DFT results

When DyNaS2 in R-3m, No. 166 is calculated with r²SCAN, the in-plane (ab) electron effective mass is 0.48 m_e and the electron effective mass along the c axis is 0.72 m_e.

We ran r2SCAN+U on CoCaNa2Cl6 in R3, No. 146 and found that its electron effective mass along the c axis is 49 m_e.

When BaTaO2N in P4/mmm is calculated with r²SCAN, the in-plane (ab) electron effective mass is 0.31 m_e and the electron effective mass along the c axis is 4.5 m_e.

When C9H6Br3N in P-1, No. 2 is calculated with r2SCAN+rVV10, the electron effective mass at 5° from [10−1] is 3.1 m_e, the me* at 3° from the (010) plane normal is 7.7 m_e and the electron effective mass along a direction 18° from [100] is 13 m_e.

When C4H10N4O2 in P-1 is calculated with r2SCAN+rVV10, the electron effective mass at 18° from [1−10] is 0.73 m_e, the electron effective mass at 8° from [110] is 1.2 m_e and the effective electron mass along c* is 9.2 m_e.

When MgSnF4 in C2/c is calculated with r²SCAN, the electron effective mass along a direction 9° from [100] is 0.52 m_e, the electron effective mass at 9° from the normal to the ab plane is 0.65 m_e and the electron effective mass along the b axis is 0.68 m_e.

When Mn2P5O16 in P2/c, No. 13 is calculated with r2SCAN+U, the electron effective mass at 7° from [101] is 4.3 m_e, the electron effective mass along the b axis is 20 m_e and the electron effective mass along a direction 22° from [100] is 32 m_e.

We ran r2SCAN+rVV10 on Sn5CaSe6 in C2/m, No. 12 and found that its electron effective mass along a direction 13° from [100] is 0.14 m_e and its effective mass of electrons in the plane perpendicular to that direction is 0.22 m_e.

When Ag3CoF6 in P21/c is calculated with r2SCAN+U, the conduction-band effective mass along a is 50 m_e.

We ran r²SCAN on Li2CsF3 in Cmcm, No. 63 and found that its conduction-band effective mass along a is 0.54 m_e, its electron effective mass along the b axis is 0.58 m_e and its electron effective mass along the c axis is 0.61 m_e.

When OsPbF7 in P-1, No. 2 is calculated with r2SCAN+rVV10, the electron effective mass me* at 17° from c is 28 m_e.

We ran r2SCAN+rVV10 on ordered Ga0.2Al0.8Sb in Imm2, No. 44 and found that its conduction-band effective mass along a is 0.18 m_e, its electron effective mass along the c axis is 0.25 m_e and its electron effective mass along the b axis is 0.43 m_e.

When C12H11ClN4O2Pd in C2/m, No. 12 is calculated with r2SCAN+rVV10, the electron effective mass me* at 7° from c is 2.4 m_e, the electron effective mass along the b axis is 4.0 m_e and the effective mass of electrons at an angle of 7° to the normal of the (100) plane is 17 m_e.

When AcAuAsH in P3m1 is calculated with r²SCAN, the in-plane (ab) electron effective mass is 0.34 m_e and the electron effective mass along the c axis is 0.44 m_e.

When CrO5P in Cc, No. 9 is calculated with r2SCAN+U, the electron effective mass at 7° from [101] is 11 m_e, the electron effective mass at 8° from [10−1] is 31 m_e and the electron effective mass along the b axis is 41 m_e.

We ran r²SCAN on V2TlRb3O8 in P-3m1, No. 164 and found that its in-plane (ab) electron effective mass is 6.6 m_e.

When WCa2O5 in C2, No. 5 is calculated with r²SCAN, the electron effective mass along the b axis is 1.8 m_e, the electron effective mass along a direction 15° from [100] is 4.0 m_e and the electron effective mass at 15° from the normal to the ab plane is 15 m_e.

We ran r²SCAN on Na2S2O7 in P-1, No. 2 and found that its electron effective mass at 22° from [01−1] is 0.50 m_e, its electron effective mass along a direction 11° from [100] is 0.61 m_e and its electron effective mass at 18° from [1−1−1] is 0.65 m_e.

When Ba2HfSe2S2 in I4/mmm is calculated with r2SCAN+rVV10, the in-plane (ab) electron effective mass is 0.19 m_e.

When UAuRbTeSe2 in Cmcm, No. 63 is calculated with r2SCAN+rVV10, the electron effective mass along the c axis is 2.2 m_e and the conduction-band effective mass along a is 3.7 m_e.

We ran r²SCAN on AlScZnO4 in Imma, No. 74 and found that its electron effective mass along the b axis is 0.35 m_e, its electron effective mass along the c axis is 0.42 m_e and its conduction-band effective mass along a is 0.46 m_e.

When Sn4Se3S in Pmn21 is calculated with r2SCAN+rVV10, the conduction-band effective mass along a is 0.13 m_e, the electron effective mass along the c axis is 0.18 m_e and the electron effective mass along the b axis is 0.53 m_e.

When MnRa2F6 in P-3m1, No. 164 is calculated with r2SCAN+U, the in-plane (ab) electron effective mass is 0.39 m_e and the electron effective mass along the c axis is 0.45 m_e.

We ran r²SCAN on Nb2CaBa3O9 in P-3m1, No. 164 and found that its in-plane (ab) electron effective mass is 0.91 m_e and its electron effective mass along the c axis is 1.2 m_e.

When W2CdLi2O8 in P-1, No. 2 is calculated with r²SCAN, the electron effective mass at 8° from [1−11] is 1.5 m_e, the effective mass of electrons at an angle of 18° to the normal of the (100) plane is 2.9 m_e and the electron effective mass at 9° from [011] is 4.7 m_e.

When KFr3Te2O8 in P-3m1, No. 164 is calculated with r²SCAN, the in-plane (ab) electron effective mass is 0.56 m_e and the electron effective mass along the c axis is 0.46 m_e.

When KCsSiTeS2 in C2/m, No. 12 is calculated with r2SCAN+rVV10, the electron effective mass at 21° from [101] is 0.82 m_e, the electron effective mass along the b axis is 0.86 m_e and the effective mass of electrons in the [10−1] direction is 2.4 m_e.

We ran r²SCAN on AuMgO2 in P-1, No. 2 and found that its electron effective mass at 4° from the normal to the ab plane is 0.32 m_e, its electron effective mass at 4° from [1−10] is 0.56 m_e and its electron effective mass at 17° from [110] is 9.4 m_e.

When Sr3Ba3Sb2P4 in P-62m, No. 189 is calculated with r2SCAN+rVV10, the in-plane (ab) electron effective mass is 4.4 m_e and the electron effective mass along the c axis is 0.086 m_e.

When MgRu2O6 in P-31m is calculated with r²SCAN, the in-plane (ab) electron effective mass is 1.6 m_e and the electron effective mass along the c axis is 5.7 m_e.

We ran r²SCAN on RuPd2F8 in C2/m, No. 12 and found that its electron effective mass along the b axis is 15 m_e.

When GdLiO2 in P21/c, No. 14 is calculated with r²SCAN, the electron effective mass at 8° from [10−1] is 0.47 m_e, the electron effective mass along the b axis is 0.62 m_e and the electron effective mass at 10° from [101] is 0.67 m_e.